Computed values

When W substituting for Ti in ZnTiIr2 in Fm-3m (12.5% W) is calculated with r2SCAN (remark: doubtful), the DOS near EF (about ±0.4 eV) is 0.349 states/eV per atom.
We ran PBEsol on a neutral Y vacancy in ScYO3 in C2/m (30-atom cell) and found that its mean outward relaxation of the nearest neighbours around the defect is 0.159 angstrom and its maximum atomic displacement in the host lattice is 0.518 angstrom.
When the indium aluminum phosphide In3AlP4 in #8 is calculated with r2SCAN, the average electron effective mass is 0.12 m₀.
When the calcium magnesium tungsten oxide CaMg2WO6 in #14 is calculated with r2SCAN, the ΔHf is -2.81 eV per atom.
We ran PBEsol on WSiC2 in #156 and found that its mean atomic volume is 11.5 Å³ per atom.
We ran SevenNet-0 (machine-learned potential) on Ag(In) in indium metal in #229 (1-in-32 replacement) and found that its energy of substitution is 0.05 eV.
When neutral Vac(S) (site 5 of 5) in Sn4S5Se3 in #1 (relative to the pure elements, supercell of 24 atoms) is calculated with PBE+D3(BJ), the ΔEf is 1.70 eV.
We ran revPBE on an isolated sheet of Sb4SeSTe4 and found that its theoretical band gap is 0.87 eV.